First-principles data

Calculations on YRh3Si2 in P6/mmm with r²SCAN (remark: metallic, and in good metals electrons carry most of the heat) yield a B/G of 1.74, a speed of sound (longitudinal) of 6.53 km/s, a shear-wave speed c_s of 3.73 km/s, a Debye sound velocity v_D of 4.14 km/s, a Debye temperature θ_D of 491 K and a minimum lattice contribution to the thermal conductivity of 1.2 W/m-K.